DFT results

We ran HISS on a neutral Te vacancy (site 1 of 2) in Sc6GeAs2Te3 [P-1] (36-atom cell) and found that its density of states N(E) averaged over approximately E_F ± 0.4 eV is 0.325 states/eV per atom.
We ran rVV10 on a Vac_S× center (site 2 of 6) in W₂TaS₆ [Cm, no. 8] (supercell size: 27 atoms) and found that its density of states N(E) averaged over approximately E_F ± 0.4 eV is 0.361 states/eV per atom.
We ran DFT (r2SCAN) on InPd₂Zr₃ [P4/mmm, no. 123] and found that its density of states N(E) averaged over approximately E_F ± 0.4 eV is 0.858 states/eV per atom.
We ran r2SCAN+SOC on As substituting for Si (site 4 of 4) in NbW3Si8 [P4/mmm] (1 in 32) and found that its density of states N(E) averaged over approximately E_F ± 0.4 eV is 0.182 states/eV per atom.
We ran TM on Al₂Cu₂NiIrTi₂ [P4̄m2, no. 115] and found that its density of states N(E) averaged over approximately E_F ± 0.4 eV is 0.563 states/eV per atom.
We ran SOGGA11 on Cd substituting for Pd in SrPdIn [Pnma] (1 in 8) and found that its density of states N(E) averaged over approximately E_F ± 0.4 eV is 0.511 states/eV per atom.
When Pb₂Na₃Cl₈ [P1̄, no. 2] is calculated with DFT (r2SCAN), the density of states N(E) averaged over approximately E_F ± 0.4 eV is 0.282 states/eV per atom.
We ran DFT (PBEsol) on a Ta_V× center (site 2 of 2) in TaHfVC₃ [P3m1, no. 156] (supercell size: 48 atoms) and found that its density of states N(E) averaged over approximately E_F ± 0.4 eV is 0.337 states/eV per atom.
We ran hybrid DFT (HSE06) on O substituting for F (2-fold site) in PdAgF4 [C2/c] (1 in 16) and found that its density of states N(E) averaged over approximately E_F ± 0.4 eV is 0.226 states/eV per atom.
We ran HISS on a Vac_O× center (site 2 of 2) in Ta₂BaNaO₆ [Cmmm, no. 65] (supercell size: 30 atoms) and found that its density of states N(E) averaged over approximately E_F ± 0.4 eV is 0.186 states/eV per atom.
We ran DFT (PBEsol) on a Vac_Sr× center in Pd₄SrSi₂ [P4₂/mnm, no. 136] (supercell size: 28 atoms) and found that its density of states N(E) averaged over approximately E_F ± 0.4 eV is 0.423 states/eV per atom.
When Pd substituting for Mo in beta-MoB2 [R-3m] (25% Pd) is calculated with HISS, the density of states N(E) averaged over approximately E_F ± 0.4 eV is 0.145 states/eV per atom.